First-principles data

formula; symmetry; case; method; remark; surface energy [J/m²]
monoclinic Be₂Se₃Zn(010); Cc, #9; 11.3 Å film; optB86b-vdW; doubtful: it includes the strain energy of another functional's geometry; 0.63
rhombohedral Al₃CuNi(112̄0); R3m, #160; 4.2 Å film; SevenNet-0 (machine-learned potential); -; 1.32